[DFT (r2SCAN)] Ca3MoN4 (space group Pmn21): aa component of the lattice thermal conductivity tensor at 300 K (BTE with r2SCAN force constants) = 10.19 W/m-K, r2SCAN lattice thermal conductivity κL in the b direction at 300 K from the phonon Boltzmann equation = 7.40 W/m-K, κL along c at 300 K (r2SCAN-BTE) = 14.14 W/m-K, κ-weighted median phonon MFP (r2SCAN, BTE, 300 K) = 50.8 nm, Tr(κL)/3 of the isotopically pure material at 300 K (BTE, r2SCAN functional) = 10.74 W/m-K, four-phonon scattering fraction for heat-carrying modes at 300 K from the Boltzmann transport equation with r2SCAN = 4.2 %
[r2SCAN+rVV10] Cu₂SnTe₃ (space group Imm2, orthorhombic): volume = 28 Å³/atom
[r2SCAN+rVV10] K2Sb3S6 (space group C2/m): ρ = 3.55 g/cm3, E_hull (compound itself excluded from the hull) = 93 meV atom⁻¹, energy of cohesion = 3.23 eV atom⁻¹, electronic density of states at the Fermi level N(EF) = 0.69 per eV per atom
[DFT (r2SCAN)] Ca₂FeSbO₆ (space group P2₁/m, monoclinic): ρ = 5.02 g/cm3, E_hull (compound itself excluded from the hull) = 17 meV atom⁻¹, energy of cohesion = 5.22 eV atom⁻¹